When Cu migration by the interstitial mechanism in Ti (P63/mmc) is calculated with r²SCAN, the m_Cu, lowest-energy state is 0.0 μ_B, the ΔV_rel (ground state) is 12.9 Å3 and the minimum Cu-Ti distance in the ground state is 2.29 Å.